Calculated properties

[LDA] wz-ZnO with a cation-site Ca concentration of 8.33%, (0001) film at +2% biaxial strain, one quasi-random Zn44Ca4O48 cell (remark: not checked against measurements): ε11^S (static, ⊥ c) = 9.38, low-frequency dielectric constant for E ∥ c, clamped cell = 10.82
[PBEsol] wurtzite Al0.67Sc0.33N with Si on 6.25% of the cation sites and compensating vacancies on 2.08% of the cation sites, stress-free, one quasi-random Al28Sc16Si3N48 cell: ε11^S (static, ⊥ c) = 10.28, low-frequency dielectric constant for E ∥ c, clamped cell = 14.08